Computed values

r2SCAN predicts that V2MoMn [Fm-3m] has a L* value of 78, an a* coordinate in CIELAB color space of 3, a colour coordinate b* of -5 and a C* value in CIELAB color space of 6.
r2SCAN predicts that monoclinic Ca3Mg2Ag4 [C2/m, no. 12] has a L* value of 90, an a* coordinate in CIELAB color space of -1, a colour coordinate b* of 0.00 and a C* value in CIELAB color space of 1.
r2SCAN predicts that tetragonal Rh4Zn3Ge [I4/mmm, no. 139] has a L* value of 77, an a* coordinate in CIELAB color space of -4, a colour coordinate b* of 0.00 and a C* value in CIELAB color space of 4.
r2SCAN predicts that tetragonal LaMg4Pt2 [P42/mnm, no. 136] has a L* value of 83, an a* coordinate in CIELAB color space of 0.00, a colour coordinate b* of 5 and a C* value in CIELAB color space of 5.